At the diffusion Monte Carlo on cohesion (with LDA's fixed nodes) level, paraelectric barium aluminum oxide shows an E_coh (DMC) of 6.21 eV/atom.
According to diffusion Monte Carlo on cohesion (with LDA's fixed nodes), monoclinic C2H9N5Cl2 (P21/c) has an E_coh (DMC) of 3.95 eV/atom.
At the diffusion Monte Carlo on cohesion (with LDA's fixed nodes) level, SrBrCl (Pnma) shows an E_coh (DMC) of 4.04 eV/atom.
At the diffusion Monte Carlo on cohesion (with LDA's fixed nodes) level, trigonal Br2CY2 (P-3m1) shows an E_coh (DMC) of 5.31 eV/atom.
According to diffusion Monte Carlo on cohesion (with LDA's fixed nodes), monoclinic BCs4I3Se2 (C2/m) has an E_coh (DMC) of 3.21 eV/atom.
At the diffusion Monte Carlo on cohesion (with LDA's fixed nodes) level, monoclinic Be11C4N2 (C2/m) shows an E_coh (DMC) of 5.07 eV/atom.
At the diffusion Monte Carlo on cohesion (with LDA's fixed nodes) level, rhombohedral boron subphosphide (R-3m) shows an E_coh (DMC) of 5.96 eV/atom.
At the diffusion Monte Carlo on cohesion (with LDA's fixed nodes) level, orthorhombic lithium magnesium nitride shows an E_coh (DMC) of 3.44 eV/atom.
According to diffusion Monte Carlo on cohesion (with LDA's fixed nodes), spinel MgSc2Se4 (Fd-3m) has an E_coh (DMC) of 4.61 eV/atom.
According to diffusion Monte Carlo on cohesion (with LDA's fixed nodes), SbTeI (P3m1) has an E_coh (DMC) of 2.31 eV/atom.
At the diffusion Monte Carlo on cohesion (with LDA's fixed nodes) level, NaLiSiF6 (P321) shows an E_coh (DMC) of 4.84 eV/atom.
According to diffusion Monte Carlo on cohesion (with LDA's fixed nodes), rhombohedral BN3OSi2 (R32) has an E_coh (DMC) of 6.40 eV/atom.
According to diffusion Monte Carlo on cohesion (with LDA's fixed nodes), CsSb (P212121) has an E_coh (DMC) of 2.29 eV/atom.
At the diffusion Monte Carlo on cohesion (with LDA's fixed nodes) level, monoclinic Cs2I5Li2Na (C2/m) shows an E_coh (DMC) of 2.92 eV/atom.
According to diffusion Monte Carlo on cohesion (with LDA's fixed nodes), antifluorite diberyllium carbide has an E_coh (DMC) of 5.05 eV/atom. In experiments on it, the cohesive energy is 5.12 eV per atom (cubic, atomization energy from thermochemical data at 298 K).
According to diffusion Monte Carlo on cohesion (with LDA's fixed nodes), α-quartz silicon(IV) oxide (P3221) has an E_coh (DMC) of 6.54 eV/atom. When it is measured, the cohesive energy is 1857 kJ/mol, or 6.416 eV per atom (α-quartz, 298 K, atomisation enthalpy at 25 °C).
According to diffusion Monte Carlo on cohesion (with LDA's fixed nodes), 1T-CCl2Sc2 (P-3m1) has an E_coh (DMC) of 5.36 eV/atom.
According to diffusion Monte Carlo on cohesion (with LDA's fixed nodes), CH3I (Pnma) has an E_coh (DMC) of 3.35 eV/atom.
According to diffusion Monte Carlo on cohesion (with LDA's fixed nodes), Be5As2Se2 (P-4m2) has an E_coh (DMC) of 3.61 eV/atom.
According to diffusion Monte Carlo on cohesion (with LDA's fixed nodes), YZrO2N (Pnma) has an E_coh (DMC) of 7.22 eV/atom.
According to diffusion Monte Carlo on cohesion (with LDA's fixed nodes), Y2O2Te (I4/mmm) has an E_coh (DMC) of 6.68 eV/atom.
At the diffusion Monte Carlo on cohesion (with LDA's fixed nodes) level, tetragonal beryllium arsenide (I-42d) shows an E_coh (DMC) of 3.31 eV/atom.
According to diffusion Monte Carlo on cohesion (with LDA's fixed nodes), hydrogen bromide phase III has an E_coh (DMC) of 2.16 eV/atom.
At the diffusion Monte Carlo on cohesion (with LDA's fixed nodes) level, PbBrF (P4/nmm) shows an E_coh (DMC) of 3.61 eV/atom.